Relaxed structures from a DFT study of S on O's site near the interface of amorphous SiO2 on monolayer MoS2

They can include metastable forms and reference structures, such as a clean host or a free molecule. Learned potentials proposed many of the starting structures, and made any amorphous part.

A periodic cell (H8Mo16O85S33Si41), relaxed in r2SCAN+rVV10:
183
Lattice="12.6898 0 0 0 10.9897 0 0 0 22.2049" pbc="T T T"
S 2.471 2.744 1.467
S 5.645 2.741 1.472
S 8.816 2.736 1.469
S 11.99 2.739 1.464
S 0.891 5.491 1.471
S 4.057 5.488 1.48
S 7.222 5.48 1.484
S 10.403 5.483 1.47
S 2.488 8.228 1.491
S 5.641 8.232 1.481
S 8.813 8.243 1.479
S 11.983 8.227 1.487
S 0.887 10.98 1.47
S 4.055 10.979 1.47
S 7.226 10.981 1.473
S 10.4 10.978 1.467
Mo 0.888 1.824 3.023
Mo 4.057 1.825 3.022
Mo 7.231 1.823 3.029
Mo 10.404 1.821 3.024
Mo 2.472 4.57 3.033
Mo 5.64 4.566 3.036
Mo 8.82 4.564 3.028
Mo 11.99 4.574 3.021
Mo 0.892 7.316 3.036
Mo 4.059 7.313 3.045
Mo 7.235 7.317 3.031
Mo 10.394 7.312 3.029
Mo 2.471 10.067 3.032
Mo 5.641 10.07 3.032
Mo 8.813 10.064 3.03
Mo 11.989 10.069 3.027
S 4.053 0.005 4.58
S 2.471 2.735 4.584
S 5.642 2.733 4.588
S 8.822 2.734 4.587
S 11.993 2.748 4.565
S 0.881 5.483 4.59
S 4.055 5.478 4.597
S 7.234 5.481 4.587
S 10.402 5.481 4.581
S 2.471 8.238 4.598
S 5.651 8.234 4.587
S 8.813 8.231 4.589
S 11.984 8.232 4.585
S 0.882 10.987 4.587
S 7.228 10.985 4.59
S 10.396 10.976 4.572
H 4.731 8.815 6.839
O 11.093 1.411 7.106
H 11.762 6.742 7.233
O 4.489 9.571 7.382
H 10.744 0.591 7.471
O 10.943 4.001 7.673
H 10.147 8.356 7.655
O 9.608 9.165 7.691
O 10.977 6.678 7.788
O 0.601 2.756 7.913
Si 11.658 2.597 8.039
O 7.088 9.837 7.96
Si 5.567 10.094 8.464
Si 10.796 5.295 8.644
O 5.237 0.662 8.738
Si 8.338 9.1 8.688
O 3.069 2.168 8.871
O 7.971 7.581 9.105
Si 1.511 2.349 9.206
O 9.302 5.335 9.256
Si 4.521 1.855 9.54
O 5.483 3.144 9.492
O 6.584 5.422 9.524
O 11.357 2.27 9.619
O 0.88 0.929 9.756
O 11.969 5.171 9.752
Si 8.001 6.143 9.808
O 5.469 9.292 9.865
O 8.651 9.895 10.057
Si 5.516 4.519 10.335
O 4.027 5.131 10.326
Si 12.094 1.079 10.444
O 1.269 3.476 10.365
O 11.129 10.77 10.383
O 1.626 6.071 10.466
Si 0.548 4.888 10.704
O 3.664 7.648 10.784
Si 9.619 10.74 10.995
O 9.064 1.282 11.094
O 4.343 1.578 11.127
Si 3.101 6.192 11.105
Si 4.498 8.963 11.096
O 3.428 10.156 11.322
O 8.087 6.133 11.428
O 5.864 4.388 11.925
O 12.379 1.463 11.993
O 10.53 5.997 11.996
Si 3.69 0.529 12.161
O 9.085 3.702 12.173
Si 8.562 2.177 12.349
O 0.144 4.989 12.289
O 6.937 2.141 12.409
Si 9.109 5.323 12.374
O 5.433 8.794 12.415
O 0.716 10.076 12.526
O 9.615 10.108 12.493
O 2.304 1.161 12.69
O 3.055 5.946 12.719
O 12.507 7.615 12.747
Si 0.778 0.673 12.895
Si 11.859 6.142 12.9
Si 6.05 3.304 13.106
O 4.716 0.13 13.355
Si 0.652 8.777 13.484
Si 5.715 9.864 13.606
O 7.24 10.37 13.624
O 9.041 1.366 13.689
O 4.646 2.82 13.764
O 2.159 8.214 13.757
Si 8.808 10.739 13.763
O 8.85 5.626 13.931
Si 2.726 6.729 14.098
O 0.36 0.889 14.431
O 6.914 3.856 14.376
O 11.4 6.005 14.449
O 12.681 9.295 14.887
O 1.583 5.991 15.006
O 4.096 6.839 14.969
O 5.404 9.151 15.013
Si 9.902 6.063 15.077
O 9.396 10.124 15.118
Si 4.088 2.848 15.294
O 2.836 3.833 15.352
O 9.352 7.508 15.546
Si 0.254 10.744 15.583
O 3.623 1.387 15.795
Si 4.757 7.973 15.907
Si 6.823 3.633 15.982
Si 1.817 4.822 16.11
Si 9.192 8.965 16.214
O 5.25 3.39 16.298
O 9.938 5.013 16.302
O 1.662 10.708 16.369
O 7.687 2.327 16.453
O 11.79 0.241 16.562
O 0.519 3.955 16.599
O 7.404 4.888 16.839
O 5.911 7.403 16.916
O 3.627 8.641 16.862
Si 2.68 0.809 16.973
O 7.765 9.211 16.951
O 10.341 9.063 17.31
Si 8.892 4.904 17.53
O 2.486 5.439 17.463
O 1.893 2.009 17.71
O 9.651 1.064 17.754
Si 8.423 2.092 17.897
Si 0.646 3.025 17.95
Si 6.693 8.45 17.902
Si 11.225 0.799 17.959
O 3.58 0.047 18.073
S 0.203 8.006 18.111
Si 3.915 9.465 18.233
O 12.013 2.175 18.322
O 9.036 3.527 18.364
O 9.211 6.146 18.485
O 5.526 9.411 18.52
Si 11.134 9.044 18.703
H 6.838 0.818 18.873
O 7.363 1.61 19.017
Si 2.318 5.088 19.057
O 11.406 10.612 19.088
O 1.078 4.02 19.159
O 7.488 7.881 19.185
H 4.069 3.707 19.305
O 2.988 8.822 19.387
Si 8.908 7.229 19.643
O 3.687 4.502 19.683
Si 1.627 7.99 19.706
O 10.154 8.283 19.761
O 2.011 6.427 19.905
O 1.006 8.677 21.027
O 8.787 6.562 21.099
H 8.001 6.064 21.341
H 0.279 8.254 21.501

A periodic cell (H8Mo16O85S33Si41, charge +2), relaxed in r2SCAN+rVV10:
183
Lattice="12.6898 0 0 0 10.9897 0 0 0 22.2049" pbc="T T T"
S 0.854 0.031 1.515
S 4.022 0.037 1.517
S 7.188 0.038 1.519
S 10.365 0.03 1.507
S 2.439 2.788 1.51
S 5.61 2.784 1.52
S 8.78 2.779 1.514
S 11.955 2.783 1.503
S 0.857 5.537 1.508
S 4.025 5.534 1.521
S 7.188 5.522 1.525
S 10.365 5.53 1.51
S 2.448 8.277 1.532
S 5.605 8.282 1.517
S 8.779 8.284 1.513
S 11.951 8.274 1.517
Mo 0.851 1.871 3.058
Mo 4.02 1.871 3.065
Mo 7.196 1.868 3.07
Mo 10.37 1.863 3.059
Mo 2.435 4.616 3.064
Mo 5.604 4.611 3.073
Mo 8.783 4.61 3.065
Mo 11.954 4.62 3.052
Mo 0.851 7.365 3.063
Mo 4.026 7.363 3.076
Mo 7.197 7.364 3.058
Mo 10.36 7.36 3.06
Mo 2.439 10.111 3.072
Mo 5.604 10.113 3.072
Mo 8.775 10.107 3.063
Mo 11.951 10.108 3.061
S 0.846 0.042 4.613
S 4.021 0.046 4.616
S 7.195 0.036 4.62
S 10.363 0.029 4.597
S 2.434 2.785 4.615
S 5.608 2.78 4.621
S 8.791 2.779 4.617
S 11.957 2.793 4.586
S 0.847 5.531 4.612
S 4.02 5.527 4.624
S 7.199 5.53 4.614
S 10.369 5.528 4.609
S 2.436 8.28 4.623
S 5.618 8.279 4.615
S 8.776 8.273 4.605
S 11.949 8.276 4.613
O 11.134 1.457 7.063
H 4.193 8.596 7.444
O 4.416 9.527 7.359
H 10.729 0.689 7.48
O 9.514 9.029 7.54
H 10.097 8.251 7.617
O 10.976 4.042 7.658
O 0.635 2.782 7.89
O 11.098 6.72 7.895
O 7.033 9.76 7.866
Si 11.693 2.638 8.034
H 11.998 7.048 7.997
Si 5.535 10.062 8.425
O 5.254 0.648 8.632
Si 8.295 9.052 8.616
Si 10.825 5.302 8.689
O 3.091 2.146 8.826
O 7.947 7.561 9.127
Si 1.538 2.332 9.188
O 9.305 5.329 9.216
Si 4.546 1.819 9.494
O 5.51 3.105 9.464
O 6.598 5.386 9.529
O 11.377 2.266 9.589
O 0.886 0.907 9.689
O 11.991 5.124 9.786
Si 8.007 6.116 9.824
O 5.451 9.261 9.816
O 8.665 9.935 9.905
Si 5.536 4.468 10.336
O 4.041 5.067 10.319
O 11.133 10.757 10.301
Si 12.11 1.054 10.403
O 1.295 3.433 10.366
O 1.647 6.026 10.456
Si 0.58 4.841 10.734
O 3.697 7.589 10.729
Si 9.617 10.727 10.91
O 9.072 1.268 11.04
O 4.374 1.495 11.065
Si 3.128 6.143 11.095
Si 4.507 8.914 11.073
O 3.425 10.093 11.299
O 8.122 6.091 11.436
O 5.887 4.335 11.921
O 12.397 1.413 11.953
O 10.564 5.944 12.012
Si 3.704 0.475 12.121
O 9.108 3.659 12.164
Si 8.585 2.133 12.325
O 0.184 4.945 12.313
O 6.962 2.096 12.41
Si 9.139 5.275 12.388
O 5.462 8.754 12.372
O 9.593 10.048 12.383
O 0.729 10.031 12.509
O 2.321 1.126 12.63
O 3.08 5.917 12.706
O 12.529 7.568 12.764
Si 0.8 0.631 12.862
Si 11.888 6.094 12.925
Si 6.077 3.257 13.111
O 4.733 0.087 13.314
Si 0.676 8.741 13.482
O 9.091 1.295 13.636
Si 5.739 9.826 13.568
O 7.263 10.325 13.59
O 2.186 8.183 13.749
Si 8.838 10.671 13.691
O 4.668 2.781 13.764
O 8.883 5.566 13.948
Si 2.751 6.696 14.089
O 0.403 0.863 14.402
O 6.941 3.81 14.381
O 11.43 5.948 14.472
O 0.021 9.272 14.884
O 1.609 5.962 15.002
O 4.124 6.795 14.954
O 5.424 9.114 14.973
O 9.457 10.031 15.025
Si 9.932 5.996 15.098
Si 4.116 2.81 15.296
O 2.881 3.816 15.378
O 9.383 7.436 15.583
Si 0.277 10.73 15.562
O 3.63 1.351 15.786
Si 4.789 7.938 15.873
Si 6.854 3.579 15.985
Si 1.847 4.802 16.112
Si 9.23 8.925 16.167
O 5.284 3.328 16.308
O 9.968 4.953 16.332
O 1.662 10.689 16.388
O 11.803 0.238 16.531
O 7.725 2.273 16.45
O 0.553 3.932 16.609
O 3.661 8.611 16.833
O 7.43 4.83 16.858
O 5.952 7.383 16.882
O 7.804 9.208 16.896
Si 2.697 0.785 16.974
O 10.374 9.056 17.278
O 2.494 5.439 17.476
Si 8.915 4.834 17.551
O 1.926 1.986 17.73
O 9.68 1.007 17.785
Si 6.737 8.442 17.847
Si 11.261 0.776 17.941
Si 8.44 2.028 17.899
Si 0.677 3.001 17.954
O 3.596 0.014 18.073
S 0.251 7.988 18.074
Si 3.961 9.437 18.195
O 12.046 2.145 18.332
O 9.047 3.459 18.392
O 9.235 6.053 18.545
O 5.57 9.396 18.483
Si 11.157 9.019 18.667
H 6.78 0.795 18.782
O 7.37 1.522 19.005
Si 2.327 5.075 19.061
O 7.542 7.875 19.129
O 11.483 10.574 19.07
H 4.209 3.878 19.172
O 1.099 3.997 19.174
O 3.042 8.774 19.361
Si 8.939 7.212 19.618
O 3.706 4.51 19.694
Si 1.671 7.964 19.681
O 10.195 8.252 19.736
O 1.99 6.402 19.94
O 0.994 8.573 21.036
H 0.834 9.523 21.022
O 8.76 6.616 21.12
H 8.075 5.946 21.206

A periodic cell (H8Mo16O85S33Si41, charge +1, net moment 1 μB), relaxed in r2SCAN+rVV10:
183
Lattice="12.6898 0 0 0 10.9897 0 0 0 22.2049" pbc="T T T"
S 0.869 0.038 1.508
S 4.034 0.04 1.512
S 7.202 0.041 1.511
S 10.38 0.037 1.501
S 2.453 2.792 1.507
S 5.623 2.789 1.512
S 8.794 2.784 1.506
S 11.971 2.789 1.5
S 0.872 5.541 1.507
S 4.037 5.537 1.518
S 7.201 5.526 1.518
S 10.381 5.533 1.505
S 2.466 8.281 1.531
S 5.617 8.284 1.514
S 8.793 8.288 1.509
S 11.964 8.278 1.52
Mo 0.866 1.873 3.057
Mo 4.036 1.874 3.061
Mo 7.21 1.872 3.064
Mo 10.383 1.869 3.055
Mo 2.45 4.619 3.066
Mo 5.619 4.615 3.071
Mo 8.798 4.614 3.06
Mo 11.969 4.624 3.053
Mo 0.87 7.367 3.067
Mo 4.04 7.365 3.078
Mo 7.211 7.367 3.056
Mo 10.372 7.362 3.059
Mo 2.451 10.117 3.071
Mo 5.619 10.117 3.068
Mo 8.791 10.112 3.059
Mo 11.968 10.118 3.058
S 0.859 0.047 4.617
S 7.21 0.042 4.618
S 10.375 0.034 4.596
S 4.035 0.051 4.617
S 2.449 2.786 4.617
S 5.623 2.783 4.62
S 8.803 2.784 4.616
S 11.971 2.797 4.59
S 0.861 5.533 4.618
S 4.035 5.529 4.627
S 7.214 5.533 4.615
S 10.38 5.532 4.61
S 2.451 8.285 4.629
S 5.635 8.282 4.617
S 8.789 8.278 4.609
S 11.962 8.283 4.612
O 11.117 1.441 7.085
H 4.388 8.58 7.281
O 4.423 9.531 7.412
H 10.722 0.656 7.48
H 10.111 8.302 7.631
O 9.549 9.096 7.605
O 10.96 4.031 7.667
H 11.973 6.96 7.739
O 0.616 2.779 7.902
O 11.05 6.714 7.86
O 7.047 9.79 7.908
Si 11.674 2.626 8.038
Si 5.544 10.075 8.457
Si 8.308 9.076 8.647
O 5.235 0.656 8.659
Si 10.815 5.305 8.673
O 3.076 2.16 8.841
O 7.952 7.57 9.115
Si 1.523 2.344 9.196
O 9.303 5.336 9.228
Si 4.53 1.833 9.505
O 5.497 3.117 9.469
O 6.592 5.399 9.516
O 11.364 2.273 9.604
O 0.878 0.922 9.718
O 11.988 5.15 9.77
Si 8.002 6.128 9.813
O 5.484 9.302 9.871
O 8.653 9.919 9.973
Si 5.526 4.487 10.324
O 4.033 5.092 10.306
O 11.128 10.765 10.339
Si 12.098 1.069 10.422
O 1.287 3.457 10.367
O 1.643 6.052 10.46
Si 0.571 4.867 10.723
O 3.704 7.612 10.727
Si 9.614 10.733 10.949
O 9.067 1.275 11.062
O 4.356 1.52 11.081
Si 3.126 6.168 11.088
Si 4.507 8.935 11.094
O 3.419 10.111 11.317
O 8.103 6.107 11.428
O 5.873 4.359 11.91
O 12.385 1.442 11.97
O 10.547 5.962 12
Si 3.693 0.496 12.135
O 9.095 3.677 12.167
Si 8.571 2.152 12.334
O 0.169 4.971 12.302
O 6.947 2.117 12.401
Si 9.123 5.295 12.379
O 5.432 8.76 12.416
O 9.592 10.075 12.433
O 0.716 10.055 12.506
O 2.31 1.142 12.652
O 3.091 5.941 12.7
O 12.512 7.593 12.743
Si 0.785 0.652 12.873
Si 11.872 6.119 12.911
Si 6.062 3.28 13.098
O 4.723 0.11 13.327
Si 0.661 8.758 13.47
Si 5.716 9.842 13.6
O 7.244 10.336 13.617
O 9.058 1.326 13.66
O 4.657 2.794 13.748
O 2.171 8.2 13.733
Si 8.816 10.7 13.726
O 8.865 5.595 13.936
Si 2.741 6.717 14.08
O 0.376 0.872 14.41
O 6.92 3.841 14.367
O 11.411 5.984 14.458
O 0.005 9.278 14.874
O 1.591 5.97 14.97
O 4.101 6.825 14.965
O 5.386 9.149 15.012
Si 9.912 6.033 15.086
O 9.43 10.078 15.069
Si 4.095 2.827 15.276
O 2.832 3.8 15.317
O 9.354 7.474 15.558
Si 0.272 10.728 15.564
O 3.646 1.365 15.787
Si 4.758 7.959 15.904
Si 6.823 3.622 15.973
Si 1.822 4.799 16.072
Si 9.206 8.947 16.19
O 5.247 3.389 16.283
O 9.948 4.99 16.317
O 1.68 10.687 16.347
O 7.679 2.309 16.441
O 11.811 0.226 16.548
O 0.523 3.942 16.575
O 7.409 4.87 16.838
O 5.928 7.399 16.901
O 3.632 8.611 16.876
O 7.778 9.22 16.917
Si 2.692 0.79 16.958
O 10.35 9.048 17.295
O 2.504 5.418 17.419
Si 8.894 4.874 17.537
O 9.663 1.05 17.721
O 1.897 1.991 17.683
Si 11.236 0.793 17.935
Si 8.422 2.06 17.877
Si 0.655 3.013 17.924
Si 6.712 8.456 17.874
O 3.582 0.031 18.07
S 0.224 8.001 18.109
Si 3.93 9.453 18.233
O 12.02 2.169 18.307
O 9.023 3.493 18.368
O 9.214 6.098 18.52
O 5.544 9.41 18.507
Si 11.148 9.041 18.682
H 6.809 0.789 18.802
O 7.371 1.546 18.995
Si 2.347 5.067 19.009
H 4.173 3.779 19.132
O 1.1 4.009 19.131
O 11.412 10.608 19.073
O 7.521 7.893 19.153
O 3.015 8.815 19.406
O 3.722 4.471 19.622
Si 8.926 7.23 19.628
Si 1.658 7.965 19.691
O 10.182 8.271 19.754
O 2.05 6.401 19.872
O 8.769 6.609 21.114
O 1.034 8.594 21.052
H 8.036 6.004 21.257
H 0.211 8.212 21.375

A periodic cell (H8Mo16O85S33Si41), relaxed in r2SCAN+rVV10:
183
Lattice="12.6898 0 0 0 10.9897 0 0 0 22.2049" pbc="T T T"
S 0.698 0.109 1.49
S 3.868 0.113 1.484
S 7.042 0.111 1.482
S 10.219 0.105 1.484
S 2.286 2.865 1.483
S 5.462 2.859 1.482
S 8.636 2.854 1.483
S 11.806 2.86 1.482
S 0.703 5.613 1.49
S 3.871 5.603 1.487
S 7.045 5.596 1.488
S 10.228 5.602 1.491
S 2.292 8.356 1.52
S 5.459 8.352 1.485
S 8.638 8.358 1.484
S 11.799 8.35 1.497
Mo 0.704 1.944 3.04
Mo 3.874 1.947 3.036
Mo 7.048 1.942 3.04
Mo 10.22 1.939 3.04
Mo 2.288 4.692 3.048
Mo 5.458 4.686 3.042
Mo 8.639 4.683 3.041
Mo 11.808 4.693 3.042
Mo 3.879 7.429 3.047
Mo 7.054 7.435 3.033
Mo 10.215 7.434 3.047
Mo 5.456 10.19 3.04
Mo 8.627 10.181 3.039
Mo 11.803 10.184 3.049
Mo 0.696 7.436 3.056
Mo 2.288 10.196 3.053
S 0.698 0.118 4.607
S 3.874 0.127 4.597
S 7.042 0.112 4.599
S 10.203 0.103 4.587
S 2.29 2.857 4.599
S 5.461 2.856 4.598
S 8.637 2.853 4.601
S 11.81 2.865 4.582
S 0.698 5.603 4.61
S 3.877 5.601 4.605
S 7.05 5.603 4.594
S 10.216 5.6 4.601
S 5.471 8.347 4.583
S 8.625 8.35 4.598
S 2.292 8.357 4.607
S 11.797 8.352 4.611
H 4.722 8.886 6.787
O 11.231 1.346 7.089
H 11.876 6.698 7.29
H 10.781 0.575 7.449
O 4.524 9.638 7.355
H 10.213 8.311 7.647
O 11.013 3.947 7.673
O 9.663 9.113 7.669
O 11.07 6.626 7.813
O 0.687 2.724 7.915
O 7.138 9.77 7.939
Si 11.746 2.55 8.031
Si 5.625 10.057 8.457
Si 10.871 5.236 8.655
Si 8.397 9.054 8.674
O 5.349 0.621 8.806
O 3.15 2.102 8.872
O 8.056 7.538 9.118
Si 1.591 2.289 9.204
O 9.377 5.284 9.261
O 5.547 3.118 9.491
O 6.665 5.384 9.53
Si 4.6 1.821 9.563
O 11.43 2.209 9.604
O 0.95 0.867 9.734
O 12.037 5.087 9.765
Si 8.082 6.099 9.819
O 5.5 9.184 9.812
O 8.702 9.876 10.028
Si 5.588 4.49 10.338
O 4.11 5.125 10.317
Si 12.166 1.014 10.425
O 1.351 3.404 10.376
O 11.192 10.711 10.364
O 1.687 6.001 10.462
Si 0.62 4.812 10.714
O 3.667 7.63 10.821
Si 9.681 10.697 10.977
O 9.14 1.243 11.087
Si 3.156 6.149 11.108
Si 4.551 8.924 11.077
O 4.404 1.582 11.154
O 3.518 10.152 11.29
O 8.167 6.086 11.439
O 5.928 4.347 11.928
O 12.451 1.395 11.973
O 10.61 5.942 12.004
Si 3.764 0.504 12.166
O 9.162 3.654 12.181
Si 8.637 2.13 12.348
O 0.218 4.916 12.298
O 7.012 2.1 12.407
Si 9.188 5.274 12.385
O 5.511 8.766 12.379
O 0.799 10.012 12.518
O 9.672 10.054 12.47
O 2.369 1.108 12.704
O 3.113 5.874 12.715
O 12.593 7.546 12.741
Si 0.843 0.61 12.887
Si 11.94 6.077 12.907
Si 6.123 3.26 13.106
O 4.788 0.085 13.354
Si 0.731 8.713 13.478
Si 5.787 9.815 13.59
O 7.312 10.318 13.626
O 9.117 1.311 13.681
O 4.724 2.768 13.77
O 2.236 8.151 13.759
Si 8.883 10.683 13.752
O 8.934 5.574 13.944
Si 2.793 6.66 14.094
O 0.396 0.825 14.415
O 6.987 3.817 14.374
O 11.482 5.947 14.456
O 0.058 9.23 14.874
O 1.651 5.925 15.002
O 4.17 6.762 14.955
O 5.464 9.082 14.982
Si 9.987 6.009 15.09
O 9.488 10.065 15.098
Si 4.168 2.796 15.299
O 2.898 3.76 15.347
O 9.444 7.456 15.557
Si 0.325 10.678 15.569
O 3.726 1.332 15.811
Si 4.826 7.906 15.884
Si 6.898 3.59 15.98
Si 1.883 4.753 16.104
Si 9.268 8.92 16.207
O 5.324 3.359 16.298
O 10.022 4.965 16.32
O 1.755 10.647 16.313
O 7.755 2.275 16.439
O 11.883 0.167 16.575
O 0.583 3.891 16.594
O 7.487 4.836 16.845
O 3.695 8.574 16.836
O 5.985 7.344 16.889
O 7.822 9.171 16.905
Si 2.754 0.741 16.958
O 10.386 9.028 17.332
Si 8.972 4.84 17.545
O 2.559 5.366 17.453
O 9.724 0.997 17.724
O 1.947 1.931 17.689
Si 8.495 2.023 17.878
Si 0.711 2.956 17.941
Si 6.765 8.401 17.866
Si 11.295 0.733 17.958
S 0.263 7.973 18.057
O 3.626 10.958 18.072
Si 3.981 9.388 18.214
O 12.074 2.115 18.319
O 9.109 3.452 18.359
O 9.285 6.06 18.527
O 5.594 9.354 18.49
Si 11.2 8.988 18.717
H 6.908 0.738 18.838
O 7.435 1.527 18.994
Si 2.387 5.021 19.048
O 7.569 7.837 19.141
O 11.469 10.559 19.099
O 1.157 3.942 19.151
H 4.157 3.664 19.297
O 3.07 8.718 19.364
Si 8.97 7.18 19.646
O 3.759 4.448 19.682
Si 1.671 7.919 19.651
O 10.224 8.217 19.768
O 2.064 6.362 19.881
O 0.896 8.572 20.905
O 8.782 6.56 21.118
H 7.965 6.102 21.336
H 1.382 8.685 21.734

A periodic cell (H8Mo16O85S33Si41, charge +1, net moment 1 μB), relaxed in r2SCAN+rVV10:
183
Lattice="12.6898 0 0 0 10.9897 0 0 0 22.2049" pbc="T T T"
S 0.84 0.009 1.484
S 4.009 0.015 1.484
S 7.176 0.017 1.488
S 10.351 0.01 1.48
S 2.425 2.769 1.478
S 5.597 2.765 1.487
S 8.768 2.759 1.484
S 11.941 2.764 1.474
S 0.843 5.518 1.48
S 4.011 5.514 1.491
S 7.175 5.503 1.496
S 10.354 5.51 1.483
S 2.437 8.253 1.504
S 5.593 8.259 1.489
S 8.767 8.265 1.489
S 11.936 8.252 1.49
Mo 0.839 1.85 3.029
Mo 7.183 1.847 3.041
Mo 10.357 1.843 3.033
Mo 4.008 1.851 3.033
Mo 2.423 4.596 3.038
Mo 5.591 4.591 3.046
Mo 8.772 4.59 3.038
Mo 11.942 4.599 3.027
Mo 0.838 7.344 3.039
Mo 7.185 7.343 3.035
Mo 10.348 7.339 3.038
Mo 2.426 10.09 3.043
Mo 5.592 10.093 3.043
Mo 8.763 10.088 3.039
Mo 11.938 10.086 3.036
Mo 4.013 7.34 3.051
S 0.834 0.021 4.588
S 4.007 0.028 4.589
S 7.18 0.018 4.596
S 10.349 0.009 4.576
S 2.421 2.763 4.588
S 5.594 2.759 4.595
S 8.776 2.758 4.593
S 11.946 2.773 4.565
S 0.834 5.51 4.59
S 4.007 5.505 4.6
S 7.186 5.508 4.591
S 10.355 5.506 4.587
S 2.423 8.261 4.601
S 5.606 8.258 4.592
S 8.763 8.254 4.589
S 11.936 8.256 4.593
O 11.139 1.425 7.077
H 4.406 8.625 7.211
O 4.436 9.57 7.382
H 10.731 0.646 7.468
H 10.12 8.296 7.627
O 9.559 9.091 7.606
O 10.97 4.014 7.669
H 11.98 6.938 7.722
O 0.631 2.766 7.903
O 11.058 6.697 7.857
O 7.056 9.782 7.911
Si 11.689 2.611 8.035
Si 5.552 10.071 8.453
O 5.259 0.65 8.697
Si 10.824 5.29 8.673
Si 8.319 9.071 8.65
O 3.092 2.149 8.851
O 7.972 7.566 9.125
Si 1.536 2.33 9.197
O 9.314 5.325 9.233
Si 4.544 1.832 9.526
O 5.509 3.118 9.485
O 6.605 5.398 9.532
O 11.376 2.255 9.6
O 0.893 0.906 9.717
O 11.996 5.134 9.771
Si 8.018 6.123 9.822
O 5.467 9.259 9.842
O 8.659 9.921 9.974
Si 5.54 4.488 10.342
O 4.049 5.097 10.325
O 11.138 10.752 10.341
Si 12.112 1.054 10.42
O 1.296 3.44 10.37
O 1.65 6.035 10.461
Si 0.58 4.85 10.724
O 3.686 7.613 10.773
Si 9.624 10.729 10.951
O 9.081 1.272 11.071
O 4.363 1.538 11.105
Si 3.125 6.157 11.107
Si 4.512 8.932 11.093
O 3.441 10.123 11.315
O 8.121 6.104 11.438
O 5.889 4.357 11.929
O 12.399 1.426 11.968
O 10.564 5.959 12.006
Si 3.707 0.499 12.15
O 9.11 3.674 12.18
Si 8.587 2.148 12.344
O 0.18 4.954 12.304
O 6.963 2.114 12.418
Si 9.14 5.293 12.389
O 5.462 8.773 12.399
O 9.605 10.068 12.434
O 0.737 10.042 12.517
O 2.32 1.134 12.672
O 3.075 5.912 12.716
O 12.534 7.58 12.75
Si 0.795 0.641 12.88
Si 11.891 6.107 12.914
Si 6.081 3.279 13.117
O 4.738 0.108 13.34
Si 0.678 8.746 13.482
Si 5.737 9.842 13.596
O 7.263 10.34 13.626
O 9.081 1.321 13.667
Si 8.836 10.695 13.732
O 4.676 2.803 13.777
O 2.186 8.184 13.752
O 8.886 5.596 13.947
Si 2.748 6.697 14.096
O 0.369 0.863 14.413
O 6.949 3.833 14.384
O 11.436 5.969 14.462
O 0.019 9.269 14.883
O 1.608 5.962 15.008
O 4.124 6.801 14.958
O 5.411 9.127 14.997
Si 9.941 6.023 15.095
O 9.453 10.068 15.071
Si 4.127 2.831 15.31
O 2.875 3.815 15.385
O 9.397 7.465 15.579
Si 0.287 10.72 15.571
O 3.67 1.368 15.811
Si 4.782 7.94 15.889
Si 6.864 3.606 15.989
Si 1.843 4.804 16.122
Si 9.23 8.942 16.198
O 5.292 3.371 16.313
O 9.98 4.974 16.322
O 1.705 10.686 16.336
O 7.725 2.294 16.451
O 11.84 0.217 16.573
O 0.55 3.93 16.614
O 7.447 4.854 16.857
O 5.948 7.378 16.888
O 3.652 8.598 16.853
O 7.791 9.205 16.908
Si 2.711 0.78 16.969
O 10.358 9.067 17.316
Si 8.935 4.856 17.549
O 2.495 5.439 17.479
O 1.915 1.968 17.716
O 9.689 1.022 17.757
Si 8.457 2.046 17.894
Si 6.731 8.433 17.863
Si 11.264 0.771 17.964
Si 0.678 2.995 17.959
O 3.593 0.004 18.078
S 0.248 8.019 18.076
Si 3.948 9.425 18.217
O 12.044 2.148 18.342
O 9.069 3.476 18.378
O 9.257 6.078 18.532
O 5.56 9.383 18.498
Si 11.165 9.02 18.698
H 6.829 0.793 18.816
O 7.393 1.548 19.007
Si 2.329 5.08 19.069
O 7.539 7.862 19.137
O 11.455 10.585 19.103
H 4.191 3.847 19.204
O 1.114 3.985 19.174
O 3.03 8.772 19.381
Si 8.943 7.211 19.632
O 3.714 4.522 19.693
Si 1.646 7.965 19.685
O 10.191 8.255 19.76
O 1.984 6.403 19.937
O 0.968 8.563 21.038
O 8.762 6.593 21.116
H 0.924 9.522 21.109
H 8.012 6.007 21.254
